[r²SCAN] Lu2HgO4 in C2/m: net spin moment = 0.0 Bohr magnetons per atom
[r²SCAN] CsCu5AuP2 in P3m1: bulk modulus K = 68 GPa
[r²SCAN] (010)-oriented orthorhombic CaSnO3 surface: E_surf = 1.4 J/m²
[r²SCAN] GaZr4Sn3Te4 in P-42m: density = 7.56 g/cm^3, energy relative to competing phases = -5 meV atom⁻¹, cohesion energy = 4.49 eV per atom, electronic DOS g(E_F) = 0.23 per eV per atom
[r²SCAN] HfTa2Nb2W12Os2 in Cmmm: atomic volume = 16 Å^3/atom
[r²SCAN] Fe3Pt2Ga in Immm: bulk modulus K = 182 GPa
[r²SCAN] Mg9Al2P8 in Cc, (110) surface: E_surf = 0.7 J/m²
[r²SCAN] Mn9Au2Al5 in P4mm: atomic volume = 14 Å^3/atom